First-principles data

formula, case, theory, remark, Zr 3d5/2 CLS relative to the substrate component [eV]
(001)-oriented monoclinic ZrO2 after surface hydroxylation (7.5 × 10¹⁴ OH/cm² in bridging sites), "surface Zr atom (bonded to 6 O, and to N of the adsorbate; 1.0 Å below the adsorbate-free surface's top heavy atom) beside the adsorbed product of the step O-H* + Zr(NEtMe)4 → O-Zr(NEtMe)3* + HNEtMe, adsorption density 0.93 nm⁻²", PBEsol ΔSCF on r²SCAN+rVV10 geometries, "its lab check passed, but had no case like this; the product may have lower forms; less sure for a transition metal in a compound", -0.08